NaHg (space group Cmcm); r2SCAN meta-GGA (remark: doubtful: it includes the strain energy of another functional's geometry); formation energy -0.25 eV per atom [expt.: formation enthalpy = -43 kJ/mol (298 K)]
InGa2N3 (space group Cm); DFT (PBEsol) (remark: doubtful: it includes the strain energy of another functional's geometry); formation energy -0.33 eV per atom
cubic AlAs; DFT (PBEsol); formation energy -0.43 eV per atom [expt.: formation enthalpy = -27.8 kcal/mol (298 K)]
In8I5Cl3, sheet; PET-OMat-S (machine-learned potential); formation energy -0.69 eV per atom
cinnabar-type CdTe (space group P3221); DFT (PBE); formation energy -0.35 eV per atom [expt.: CdTe (F-43m): formation enthalpy = -92 kJ/mol (298 K)]
K6Cl5Br (space group C2/m); DFT (PBEsol); formation energy -1.96 eV per atom
InGaSe2 (space group P3m1), sheet, 1 layer; PBE+D3(BJ); formation energy -0.43 eV per atom
CdZn2Se3 (space group Imm2); DFT (PBE); formation energy -0.67 eV per atom
BiAsSb2S6 (space group Cm); r²SCAN+D3(BJ); formation energy -0.31 eV per atom
Li4AlGa3C4 (space group P-43m); DFT (PBEsol) (remark: doubtful); formation energy 0.05 eV per atom
CuAl2S4 (space group R3m), two-dimensional (2D) nanosheet, 1 layer; vdW-DF-cx; formation energy -0.79 eV per atom
Hf2Ti2C3N (space group R-3m); r2SCAN meta-GGA (remark: doubtful: it includes the strain energy of another functional's geometry); formation energy -1.31 eV per atom
Ga4AlP5 (space group I-4); DFT (PBEsol) (remark: doubtful: it includes the strain energy of another functional's geometry); formation energy -0.42 eV per atom
MgCd2ZnS4 (space group P3m1); DFT (PBE) (remark: doubtful: it includes the strain energy of another functional's geometry); formation energy -0.85 eV per atom
SnSSe (space group P3m1), two-dimensional (2D) nanosheet, 1 layer; PBE+D3(BJ); formation energy -0.37 eV per atom
BiSb3S2Te4 (space group Cm); PET-OMAD-S (machine-learned potential); formation energy -0.18 eV per atom
Mg2SSe (space group P4/mmm); r2SCAN meta-GGA; formation energy -1.55 eV per atom
ScIn3Te4 (space group I-42m); DFT-LDA; formation energy -0.45 eV per atom
B3P2N (space group Cmc2_1); MACE-MPA-0 (machine-learned potential); formation energy -0.30 eV per atom
rock-salt SnTe (space group Fm-3m); DFT (PBEsol); formation energy -0.28 eV per atom [expt.: formation enthalpy = -0.315 eV/atom (298 K)]
SiGe (space group Pmma); DFT (PBE); formation energy 0.02 eV per atom
B27 FeB; DFT (PBE) (remark: doubtful: it includes the strain energy of another functional's geometry); formation energy -0.32 eV per atom [expt.: formation enthalpy = -72.8 kJ/mol (orthorhombic, 298 K)]
Ge2SeTe (space group P2_1/m), two-dimensional (2D) nanosheet, 1 layer; SevenNet-l3i5 (machine-learned potential) (remark: doubtful: it includes the strain energy of another functional's geometry); formation energy -0.11 eV per atom
Sn3PbSe4 (space group Pm-3m); AM05; formation energy -0.44 eV per atom
GaAlP2 (space group Cm); r2SCAN meta-GGA (remark: doubtful: it includes the strain energy of another functional's geometry); formation energy -0.63 eV per atom
hexagonal Pd2Ge (space group P-62m); PET-OMat-S (machine-learned potential); formation energy -0.53 eV per atom
Y4Sc2AlInN8 (space group Pm); MACE-MPA-0 (machine-learned potential); formation energy -1.38 eV per atom
In3GaSbP3 (space group R3m); DFT (PBEsol); formation energy -0.16 eV per atom
Ni2Cu5 (space group C2/m); r2SCAN meta-GGA; formation energy 0.03 eV per atom
SrHfSbBi (space group R3m); PET-MAD-S 1.6 (machine-learned potential); formation energy -0.81 eV per atom
WMoIrCo5 (space group Amm2); PET-OMat-S (machine-learned potential); formation energy -0.13 eV per atom
antifluorite Mg2Ge (space group Fm-3m); DFT (PBEsol); formation energy -0.28 eV per atom [expt.: formation enthalpy = -0.3979 eV/atom (298 K)]